Crystal	Space group	Method	Computed band gap [eV]	measured
Cu3HgTi24Se48I	Pm, #6	r²SCAN+rVV10	0.00	-
AlGeSe	P-3m1, #164	HSE06+D3	1.08	-
CsAgTe	R-3	hybrid DFT (HSE06)	1.99	-
inverse trirutile Cr2WO6	P42/mnm	hybrid DFT (HSE06)	2.89	-
Ba23HgSb8(BO3)8	Cm, #8	HSEsol	0.45	-
SrPt3O6	Immm, #71	hybrid DFT (HSE06)	0.64	-
α-As4S4	-	r²SCAN+rVV10	2.01	optical gap = 2.4 eV (realgar, photoconductivity)
B20 MnSi	P213, #198	hybrid DFT (HSE06)	0.00	band gap = 0 eV (a metal, no gap)
BaCaLaZnO4F	Fmmm, #69	PBE0	5.92	-
YIn(BO3)2	R-3, #148	hybrid DFT (HSE06)	5.82	-
Hg3O2F2	P42/mbc, #135	hybrid DFT (HSE06)	2.71	-
keatite (SiO2)	P43212	DD-r²SCANH	10.40	SiO2 (quartz, P3121): band gap = 9.0 eV (approximate)
V9S16	C2/m, #12	DFT (r2SCAN)	0.00	-
HfSiO4	I41/amd, #141	an optimally tuned hybrid with spin-orbit coupling	8.51	HfSiO4 (amorphous): band gap = 6.0 eV
Ca7Mg16BeF48	Pm, #6	r²SCAN0	9.79	-
BaWO4	P21/c, #14	hybrid DFT (HSE06)	5.31	-